Computed values

Stillinger-Weber (force field) gives Cd3HgZn2Se6 in No. 156 (+1.5% equibiaxial strain in (0001), other strain components zero) a total energy per atom referenced to zero strain of 5.164 meV per atom and an average of the two in-plane principal stresses (tension taken as positive) of 2.068 GPa. SevenNet-0 (machine-learned potential) predicts that Li2IrOsO6 in No. 148 (-3% equibiaxial strain in (0001), other strain components zero) has a total energy per atom referenced to zero strain of 16.80 meV per atom and an average of the two in-plane principal stresses (tension taken as positive) of -9.414 GPa. GGA-PBEsol gives 4H-SiC in P63mc (-2.4% uniaxial strain along [0001]) a total energy per atom referenced to zero strain of 10.27 meV per atom and a uniaxial stress (tension positive) of -13.27 GPa. SevenNet-0 (machine-learned potential) gives CdZn5S3Se3 in Cm (-1% biaxial strain in the (001) plane) a total energy per atom referenced to zero strain of 1.238 meV per atom and an average of the two in-plane principal stresses (tension taken as positive) of -0.872 GPa. MACE-MPA-0+D3(BJ) (machine-learned potential) gives Al4PSb3 in No. 25 (+2% equibiaxial strain in (001), other strain components zero) a total energy per atom referenced to zero strain of 8.990 meV per atom and an average of the two in-plane principal stresses (tension taken as positive) of 2.596 GPa. PET-OMat-S (machine-learned potential) predicts that MgSnSeTe in No. 123 (+1.5% strain along the [110] axis, no transverse cell relaxation) has a total energy per atom referenced to zero strain of 1.969 meV per atom and a uniaxial stress (tension positive) of 1.500 GPa. PET-OMAD-S (machine-learned potential) gives ZrAg5Sn2 in No. 25 (-1% (100) biaxial strain) (remark: doubtful: it relaxed to a cell whose proportions differ from the given one's by over 8%) a total energy per atom referenced to zero strain of 1.551 meV per atom and an average of the two in-plane principal stresses (tension taken as positive) of -1.371 GPa. rigid-ion Morse (force field) predicts that ringwoodite (Mg2SiO4) ([001], [110] shear strain component = +3.6%) has a total energy per atom referenced to zero strain of 4.201 meV per atom and a shear stress component of 3.860 GPa. GGA-PBE gives InBSb2 in No. 115 (+1% (001) biaxial strain) a total energy per atom referenced to zero strain of 1.365 meV per atom and an average of the two in-plane principal stresses (tension taken as positive) of 0.812 GPa. MACE-MPA-0 (machine-learned potential) gives NbVC in No. 156 (+1.5% (11-20) biaxial strain) a total energy per atom referenced to zero strain of 6.827 meV per atom and an average of the two in-plane principal stresses (tension taken as positive) of 5.693 GPa. PET-OMAD-S+D3(BJ) (machine-learned potential) gives Sc2GaAl3N6 in Cm (+1% biaxial strain in the (100) plane) a total energy per atom referenced to zero strain of 3.046 meV per atom and an average of the two in-plane principal stresses (tension taken as positive) of 5.172 GPa. SevenNet-0 (machine-learned potential) predicts that Sn2S3Se in No. 46 (-1% (001) biaxial strain) has a total energy per atom referenced to zero strain of 0.993 meV per atom and an average of the two in-plane principal stresses (tension taken as positive) of -0.639 GPa. Stillinger-Weber (force field) gives a sheet of WMoS2Se2 (+1.5% biaxial strain in its plane) a total energy per atom referenced to zero strain of 5.843 meV per atom and an average in-plane stress (tensile positive) of 2.019 N/m. PET-OMat-S (machine-learned potential) gives Cu4NH in No. 215 (+2.4% (001) biaxial strain) a total energy per atom referenced to zero strain of 1.175 meV per atom and an average of the two in-plane principal stresses (tension taken as positive) of 0.903 GPa. PET-OMAD-S (machine-learned potential) predicts that half-Heusler MgAuSn (+2.4% strain along the [110] axis, no transverse cell relaxation) has a total energy per atom referenced to zero strain of 4.292 meV per atom and a uniaxial stress (tension positive) of 2.571 GPa. LDA predicts that ZrSnSSe3 in No. 156 (+1% (0001) biaxial strain) has a total energy per atom referenced to zero strain of 2.322 meV per atom and an average of the two in-plane principal stresses (tension taken as positive) of 1.462 GPa. GGA-PBEsol gives Co2Ni3Si10 in No. 71 (uniaxially strained by +1.5% along [100]) a total energy per atom referenced to zero strain of 1.776 meV per atom and a uniaxial stress (tension positive) of 3.201 GPa. PET-OMat-S (machine-learned potential) predicts that a 2D sheet of YLuCl6 (under an in-plane biaxial strain of +0.75%) has a total energy per atom referenced to zero strain of 0.479 meV per atom and an average in-plane stress (tensile positive) of 0.199 N/m. PET-OMAD-S+D3(BJ) (machine-learned potential) predicts that BaAlSiH in P3m1 (+1% biaxial strain in the (10-10) plane) has a total energy per atom referenced to zero strain of 1.173 meV per atom and an average of the two in-plane principal stresses (tension taken as positive) of 0.971 GPa. rigid-ion Morse (force field) gives SnSi2O6 in C2 (+1.6% biaxial strain in the (001) plane, other dimensions held) a total energy per atom referenced to zero strain of 1.364 meV per atom and an average of the two in-plane principal stresses (tension taken as positive) of 0.955 GPa. rigid-ion Morse (force field) gives Sr2TiSnO6 in No. 87 (uniaxially strained by +0.8% along [100]) (remark: doubtful: this method may have relaxed the cell to another structure than the given one) a total energy per atom referenced to zero strain of 0.615 meV per atom and a uniaxial stress (tension positive) of 1.907 GPa. PET-MAD-S 1.6 (machine-learned potential) gives HfTa3O8 in Pmmm (-1.5% uniaxial strain along [010]) a total energy per atom referenced to zero strain of 3.115 meV per atom and a uniaxial stress (tension positive) of -5.774 GPa. EAM (force field) predicts that CsCl-type CuZr (-2% (111) biaxial strain) has a total energy per atom referenced to zero strain of 11.11 meV per atom and an average of the two in-plane principal stresses (tension taken as positive) of -5.530 GPa. PET-OMAD-S (machine-learned potential) gives CaGa2As2 in No. 166 (uniaxially strained by +2% along [11-20]) a total energy per atom referenced to zero strain of 2.551 meV per atom and a uniaxial stress (tension positive) of 1.778 GPa. GGA-PBE gives NbAs in I41md (+3.6% uniaxial strain along [001]) a total energy per atom referenced to zero strain of 9.858 meV per atom and a uniaxial stress (tension positive) of 5.085 GPa. SevenNet-l3i5 (machine-learned potential) predicts that Sr2NbTiO6 in No. 123 (-1.5% (001) biaxial strain) has a total energy per atom referenced to zero strain of 6.635 meV per atom and an average of the two in-plane principal stresses (tension taken as positive) of -5.625 GPa. MACE-MPA-0 (machine-learned potential) gives TiWRu2 in P4/mmm (-4.5% biaxial strain in the (001) plane) a total energy per atom referenced to zero strain of 79.48 meV per atom and an average of the two in-plane principal stresses (tension taken as positive) of -19.24 GPa. GGA-PBE predicts that PdAuPb4 in I422 (-2.4% biaxial strain in the (001) plane) (remark: doubtful) has a total energy per atom referenced to zero strain of 6.528 meV per atom. PET-OMAD-S (machine-learned potential) gives PtCoOSe in No. 160 (-1.2% (10-10) biaxial strain) a total energy per atom referenced to zero strain of 3.985 meV per atom and an average of the two in-plane principal stresses (tension taken as positive) of -4.139 GPa. SevenNet-0 (machine-learned potential) gives HfZrN2 in No. 129 (+2% (001) biaxial strain) a total energy per atom referenced to zero strain of 13.27 meV per atom and an average of the two in-plane principal stresses (tension taken as positive) of 8.729 GPa. GFN1-xTB (tight binding) gives GeSi2 in No. 12 (uniaxially strained by -3% along [100]) a total energy per atom referenced to zero strain of 6.726 meV per atom and a uniaxial stress (tension positive) of -3.120 GPa. PET-MAD-S 1.6 (machine-learned potential) predicts that ZrMoN2 in No. 187 (+0.75% (0001) biaxial strain) has a total energy per atom referenced to zero strain of 2.062 meV per atom and an average of the two in-plane principal stresses (tension taken as positive) of 3.942 GPa.